First-principles data

According to r²SCAN shifted to the HSE06 gap, NaZnAlF6 in P-31c has a zero-frequency electronic refractive index of 1.38, an ion-clamped dielectric constant of 1.90, an index of refraction n for 589 nm light of 1.38, a long-wavelength Δn of 0.019, a Δn at 589 nm of 0.020 and a V_d of 120. According to r²SCAN+U shifted to the HSE06 gap, La₂MgMoO₆ in P-1 has a zero-frequency electronic refractive index of 2.20, an ion-clamped dielectric constant of 4.85, an index of refraction n for 589 nm light of 2.28, a long-wavelength Δn of 0.089, a Δn at 589 nm of 0.109 and a photon energy hν at the 1 per micron onset of direct absorption of 2.15 eV. At the r²SCAN+rVV10 shifted to the HSE06 gap level, Cs₂CeAs₂O₆ in C2/m shows a zero-frequency electronic refractive index of 1.98, an ion-clamped dielectric constant of 3.90, an index of refraction n for 589 nm light of 2.12, a long-wavelength Δn of 0.187, a Δn at 589 nm of 0.249 and a photon energy hν at the 1 per micron onset of direct absorption of 2.72 eV. At the r²SCAN shifted to the HSE06 gap level, Rb₃Mg₂H₇ in I4/mmm shows a zero-frequency electronic refractive index of 1.76, an ion-clamped dielectric constant of 3.10, an index of refraction n for 589 nm light of 1.81, a long-wavelength Δn of 0.004, a Δn at 589 nm of 0.004 and a V_d of 23.